Sr2SnS3 in C2/c
functional: HSE
theoretical band-gap energy: 2.4 eV

Zn3MgCa2 in P63/mmc, point defect Cd_Mg, substituted fraction x = 1/6
functional: GGA-PBEsol
substitutional energy: -0.4 eV

Li2PbGeSe4 in I-42m, (100) surface, 3.4 Å film
functional: optB86b-vdW
theoretical band-gap energy: 1.8 eV

GaAlSrS4 in I222
functional: HSE
incompressibility: 37 GPa

NbHf5N6 in R32, point defect Ti_Hf (site 2 of 2), substituted fraction x = 1/20
functional: mTASK
density of states within about 0.4 eV of the Fermi energy: 0.255 states/eV per atom

AlGa4In3As8 in Amm2
functional: GW (G0W0 from HSE06)
theoretical largest eigenvalue gap in the neighborhood of the Fermi level: 1.178 eV
theoretical HOMO-LUMO energy gap ΔE_HL: 1.178 eV

CuAuBa2 in R3m
functional: r²SCAN
cell volume per atom: 38 Å³/atom

In2Si2TeS5, two-dimensional (2D) nanosheet
functional: HSE
average nearest-neighbor distance: 2.272 Å
thickness between the outermost atoms: 3.669 Å
cell parameter a: 6.415 Å
unit-cell edge length b: 10.91 Å
average Te nearest-neighbor distance: 2.482 Å
average S nearest-neighbor distance: 2.135 Å

Li4SeO5 (001) surface in C2/c, film 15.5 angstroms in thickness
functional: HSE12s
conduction band minimum below the vacuum level: 1.7 eV

NiPt4La in P6/mmm
functional: LAK
remark: doubtful: it includes the strain energy of another functional's geometry
formation energy from the elements: -0.8 eV per atom

AlGaPt2Sr (100) surface in I-4m2, film 8.4 angstroms in thickness
functional: HSE
electron work function: 3.5 eV

Mo2Ti5C7 in R-3m, substitutional vanadium impurity at the titanium site (site 1 of 3), 6.67% V substitution
functional: HSE
remark: doubtful: the cell isn't fully relaxed
density of states within about 0.4 eV of the Fermi energy: 0.191 states/eV per atom

Fe2Mg in P63/mmc
functional: WC
density of states within about 0.4 eV of the Fermi energy: 0.957 states/eV per atom
spin polarization P close to the Fermi level: -29.22 %
largest single-site spin moment (m_max): 2.322 μB

MoVSiGe3 in Cm
functional: rSCAN
remark: doubtful: it includes the strain energy of another functional's geometry
mixing energy relative to VMoGe4 and VMoSi4 in the Cmme structure: 22.44 meV atom⁻¹

Cu3Sc2InO6 in C2/m
functional: optPBE-vdW
cell volume per atom: 14 Å³/atom

Hf2Te3 in R-3, (10-10) surface, 7.9 Å film
functional: GGA-PBEsol
surface energy γ: 0.7 J/m2

Bi2PbS4 in R-3m, two-dimensional (2D) nanosheet, 1-layer
functional: SCAN
conduction band minimum below the vacuum level: 5.2 eV

NiPtCo2Fe4 in P4/mmm, point defect Al_Pt, substituted fraction x = 1/4
functional: GGA-PBEsol
density of states within about 0.4 eV of the Fermi energy: 1.119 states/eV per atom
spin polarization P close to the Fermi level: -23.14 %
total spin moment per cell: 55.45 μB
largest single-site spin moment (m_max): 2.591 μB

SnTiHfS6 in Cm, two-dimensional (2D) nanosheet, 1-layer
functional: r2SCAN+D3(BJ)
average nearest-neighbor distance: 2.468 Å
thickness between the outermost atoms: 3.031 Å
cell parameter a: 3.577 Å
unit-cell edge length b: 18.70 Å

Al7P3As3Sb in Imm2, point defect V_Al (q = 0) (site 3 of 7), 28-atom supercell, referenced to the pure elements
functional: PET-OMat-S (machine-learned potential)
remark: doubtful: the cell, or its vacuum, may be too small for this result
E_f: 3.3 eV

Sn4NbS8Se2 in P-3m1, point defect Sb_Sn (next to 3 S and 3 Se), substituted fraction x = 1/16
functional: PET-OMat-S (machine-learned potential)
remark: doubtful: it includes the strain energy of another functional's geometry
substitutional energy: 0.8 eV

InTlSe, (100)-oriented slab, thickness ≈ 11 Å, indices referred to the ordered cell, Ag substituted for the outermost Tl
functional: HSE
VBM depth below vacuum: 4.3 eV

Sn2Ga3AgCa3 (10-10) surface in P-62m, film 18.8 angstroms in thickness
functional: r²SCAN
remark: doubtful
density of states within about 0.2 eV of the Fermi energy: 0.368 states/eV per atom

Al2Ga3P4Sb (010) surface in Cm, film 5.9 angstroms in thickness
functional: LDA
remark: doubtful: it includes the strain energy of another functional's geometry
surface energy γ: 1.0 J/m2

Co5Pt2 in C2/m, (001) surface, 11.4 Å film
functional: HSE
net magnetic moment μ: 1.6 μ_B/atom

InRh3 (100) surface in Pmmn, film 9.0 angstroms in thickness
functional: optB88-vdW
remark: doubtful: it includes the strain energy of another functional's geometry
surface energy γ: 1.6 J/m2

GaInPAs in P2221
functional: PET-OMAD-S (machine-learned potential)
cell volume per atom: 24 Å³/atom

WNb2Si6 in C222, point defect Nb_W (q = 0), 36-site supercell
functional: r2SCAN+SOC
density of states within about 0.4 eV of the Fermi energy: 0.290 states/eV per atom

Ni2LaMgSi2 in P-3m1
functional: SevenNet-l3i5 (machine-learned potential)
G_H: 48.35 GPa
Hill Young's modulus E_H: 126.6 GPa
elastic stiffness coefficient c11: 190.2 GPa
elastic stiffness coefficient c12: 85.04 GPa
elastic stiffness coefficient c13: 73.57 GPa
elastic stiffness coefficient c33: 156.1 GPa

ZnLaAsN in R3m
functional: GGA-PBEsol
density of states within about 0.2 eV of the Fermi energy: 0.844 states/eV per atom
average Fermi velocity: 2.615 10⁵ m/s
G_H: 22.63 GPa
Hill Young's modulus E_H: 61.99 GPa
elastic stiffness coefficient c11: 117.0 GPa
elastic stiffness coefficient c12: 90.55 GPa

Co2Nb in Fd-3m, point defect Cr_Nb, substituted fraction x = 1/8
functional: GGA-PBEsol
remark: doubtful
total spin moment per cell: 6.136 μB

Sc3GaO in P63/mmc, neutral Ga vacancy, 30-atom cell, from the pure elements
functional: HSE
remark: doubtful: it includes the strain energy of another functional's geometry
E_f: 4.3 eV